Simulation summary

r2SCAN run on orthorhombic Ag₂NiSc₆ (space group Amm2) finished: average Bader volume of Sc = 14.8 Å3, average Bader volume of Ni = 31.1 Å3, average Bader volume of Ag = 34.7 Å3
r2SCAN run on monoclinic wolframite-type CuWO4 (space group P2/c) finished: Pugh's ductility index (B/G) = 2.44, P-wave velocity V_P = 5.32 km s⁻¹, v_t = 2.74 km s⁻¹, Debye velocity = 3.07 km s⁻¹, θ_Debye = 413 K, amorphous limit of the lattice thermal conductivity = 1.2 W/m·K
r²SCAN shifted to the HSE06 gap + SOC run on rhombohedral Te₂Se (space group R3m) finished: long-wavelength index of refraction = 5.20, optical permittivity ε_opt = 27.0, optical constant n at 589 nm = 5.87, Δn (long-wavelength limit) = 0.641, 589 nm birefringence = 1.376, direct optical absorption onset E_onset at 1 μm⁻¹ = 0.70 eV
r²SCAN+rVV10 shifted to the HSE06 gap run on monoclinic Se (elemental selenium) (space group C2/m) finished: long-wavelength index of refraction = 4.90, optical permittivity ε_opt = 24.0, optical constant n at 589 nm = 3.81, Δn (long-wavelength limit) = 2.703, 589 nm birefringence = 0.836, direct optical absorption onset E_onset at 1 μm⁻¹ = 1.16 eV; vs experiment: Se (amorphous, glassy): refractive index 2.77 (at 640 nm); Se (trigonal, P3121): size of the birefringence 1.04; Se (α-monoclinic, P21/c): electronic permittivity 6.1